| Compound | Symmetry | Theory | Result |
|---|---|---|---|
| Ga5Mg | Cmmm | r2SCAN | mean Bader basin volume (Mg) 6.5 Å³; mean Bader basin volume (Ga) 20.2 Å³ |
| As12Fe4Sc | Im-3 | r2SCAN | mean Bader basin volume (Sc) 12.2 Å³; mean Bader basin volume (Fe) 11.0 Å³; mean Bader basin volume (As) 18.8 Å³ |
| Ag3Pt4 | Cm | r2SCAN | mean Bader basin volume (Pt) 17.1 Å³; mean Bader basin volume (Ag) 14.4 Å³ |
| Ba2IrNdO6 | Fm-3m | r2SCAN | mean Bader basin volume (Ba) 23.6 Å³; mean Bader basin volume (Nd) 15.4 Å³; mean Bader basin volume (Ir) 10.9 Å³; mean Bader basin volume (O) 13.5 Å³ |
| Y2Cu6Ga | P-3m1 | r2SCAN | mean Bader basin volume (Y) 15.1 Å³; mean Bader basin volume (Cu) 15.5 Å³; mean Bader basin volume (Ga) 18.6 Å³ |
| I8In3MgNa3 | R-3m | r²SCAN+rVV10 | mean Bader basin volume (Na) 10.2 Å³; mean Bader basin volume (Mg) 6.8 Å³; mean Bader basin volume (In) 32.6 Å³; mean Bader basin volume (I) 52.1 Å³ |
| As2AuCa2Cu | P-6m2 | r2SCAN | mean Bader basin volume (Ca) 13.8 Å³; mean Bader basin volume (Cu) 18.4 Å³; mean Bader basin volume (Au) 25.9 Å³; mean Bader basin volume (As) 27.8 Å³ |
| ordered Zr0.5Ti0.5O2 | P2/c | r2SCAN | mean Bader basin volume (Zr) 9.8 Å³; mean Bader basin volume (Ti) 6.9 Å³; mean Bader basin volume (O) 11.7 Å³ |
| Ca2RhSb2 | C2/m | r²SCAN+rVV10 | mean Bader basin volume (Ca) 14.7 Å³; mean Bader basin volume (Rh) 25.6 Å³; mean Bader basin volume (Sb) 34.3 Å³ |
| CrPdRh2 | P4/mmm | r2SCAN | mean Bader basin volume (Cr) 9.8 Å³; mean Bader basin volume (Rh) 15.4 Å³; mean Bader basin volume (Pd) 14.7 Å³ |
| C26H28O4 | P-1 | r²SCAN+rVV10 | mean Bader basin volume (C) 10.0 Å³; mean Bader basin volume (H) 6.8 Å³; mean Bader basin volume (O) 13.4 Å³ |
| Sc4GaTeSe2 | P2/m | r2SCAN | mean Bader basin volume (Sc) 12.0 Å³; mean Bader basin volume (Ga) 31.1 Å³; mean Bader basin volume (Te) 35.4 Å³; mean Bader basin volume (Se) 30.6 Å³ |
| TiVIr6 | P4/mmm | r2SCAN | mean Bader basin volume (Ti) 8.3 Å³; mean Bader basin volume (V) 8.4 Å³; mean Bader basin volume (Ir) 15.9 Å³ |
| Ca6PtZn5 | Cmmm | r2SCAN | mean Bader basin volume (Ca) 14.8 Å³; mean Bader basin volume (Pt) 37.4 Å³; mean Bader basin volume (Zn) 31.4 Å³ |
| AcMoN3 | C2/c | r2SCAN | mean Bader basin volume (Ac) 22.5 Å³; mean Bader basin volume (Mo) 12.4 Å³; mean Bader basin volume (N) 17.4 Å³ |
| BaPtSn | C2/m | r2SCAN | mean Bader basin volume (Ba) 28.3 Å³; mean Bader basin volume (Pt) 28.2 Å³; mean Bader basin volume (Sn) 31.5 Å³ |
| Au4Ga4Sr | P42/nmc | r2SCAN | mean Bader basin volume (Sr) 20.1 Å³; mean Bader basin volume (Au) 25.0 Å³; mean Bader basin volume (Ga) 15.5 Å³ |
| AlHf2Zr3 | Pmc21 | r2SCAN | mean Bader basin volume (Hf) 23.9 Å³; mean Bader basin volume (Zr) 20.0 Å³; mean Bader basin volume (Al) 22.9 Å³ |
| Bi2In3O8 | C2/m | r2SCAN | mean Bader basin volume (Bi) 18.9 Å³; mean Bader basin volume (In) 11.6 Å³; mean Bader basin volume (O) 14.6 Å³ |
| AgIrSc2 | Fm-3m | r2SCAN | mean Bader basin volume (Sc) 10.6 Å³; mean Bader basin volume (Ir) 29.0 Å³; mean Bader basin volume (Ag) 21.7 Å³ |
| AlKO8Pt3 | Cm | r2SCAN | mean Bader basin volume (K) 18.1 Å³; mean Bader basin volume (Pt) 12.5 Å³; mean Bader basin volume (Al) 3.4 Å³; mean Bader basin volume (O) 11.6 Å³ |
| Sc6AsP2Te3 | C2/m | r2SCAN | mean Bader basin volume (Sc) 11.5 Å³; mean Bader basin volume (As) 30.7 Å³; mean Bader basin volume (P) 29.1 Å³; mean Bader basin volume (Te) 36.3 Å³ |
| AlNi6Si | P4/mmm | r2SCAN | mean Bader basin volume (Ni) 11.6 Å³; mean Bader basin volume (Al) 5.0 Å³; mean Bader basin volume (Si) 10.7 Å³ |
| C3MoY3 | Cmcm | r2SCAN | mean Bader basin volume (Y) 15.1 Å³; mean Bader basin volume (Mo) 21.0 Å³; mean Bader basin volume (C) 18.1 Å³ |
| C10H8F3NO3S | P21 | r²SCAN+rVV10 | mean Bader basin volume (C) 8.7 Å³; mean Bader basin volume (H) 6.1 Å³; mean Bader basin volume (O) 16.9 Å³; mean Bader basin volume (N) 11.1 Å³; mean Bader basin volume (S) 14.8 Å³; mean Bader basin volume (F) 14.7 Å³ |
| F7PSr | P-1 | r2SCAN | mean Bader basin volume (Sr) 17.0 Å³; mean Bader basin volume (P) 2.1 Å³; mean Bader basin volume (F) 14.0 Å³ |
| Br6LaPbTl | P-31c | r²SCAN+rVV10 | mean Bader basin volume (Tl) 33.4 Å³; mean Bader basin volume (Pb) 25.3 Å³; mean Bader basin volume (La) 21.9 Å³; mean Bader basin volume (Br) 42.9 Å³ |
| Li-aegirine (FeLiO6Si2) | C2/c | r²SCAN+U | mean Bader basin volume (Li) 3.5 Å³; mean Bader basin volume (Fe) 7.6 Å³; mean Bader basin volume (Si) 2.7 Å³; mean Bader basin volume (O) 14.7 Å³ |
| Cl6CrPa | C2/m | r²SCAN+U+rVV10 | mean Bader basin volume (Cr) 11.4 Å³; mean Bader basin volume (Pa) 19.8 Å³; mean Bader basin volume (Cl) 30.5 Å³ |
| Cl6CoCsLa | C2 | r²SCAN+U+rVV10 | mean Bader basin volume (Cs) 39.1 Å³; mean Bader basin volume (La) 20.9 Å³; mean Bader basin volume (Co) 10.7 Å³; mean Bader basin volume (Cl) 33.7 Å³ |
| Ac2MgO6Rh | P21/c | r2SCAN | mean Bader basin volume (Mg) 4.3 Å³; mean Bader basin volume (Rh) 10.3 Å³; mean Bader basin volume (Ac) 20.1 Å³; mean Bader basin volume (O) 12.1 Å³ |
| AlLa2 | P-62m | r2SCAN | mean Bader basin volume (La) 29.9 Å³; mean Bader basin volume (Al) 36.9 Å³ |